DFT results

Q: What does DFT-LDA give for a 2D sheet of SnSSe [P6_3mc] (number of layers: 2) (remark: doubtful)?
A: The VBM depth below vacuum is 6.47 eV.

Task: estimate the rev-vdW-DF2 result for a (11-20) slab of Cd3S2Te [P-3m1] (thickness t = 8.0 Å).
Answer: electron affinity (EA) 4.87 eV

Q: What does PET-OMat-S (machine-learned potential) give for the (110) surface of YScN2 [P4/mmm] (7.1 Å film)?
A: The surface energy is 0.97 J m⁻².

Q: What does rVV10 give for ordered Al0.25In0.75Se [P1]?
A: The mean atomic volume is 27.4 Å3/atom.